First-principles data

Crystal	Symmetry	Theory	Largest principal value of Z*(V) [e]
CrVO₄	Pmn2₁, no. 31	derived from Berry phases for the Born charges (r2SCAN+U)	8.05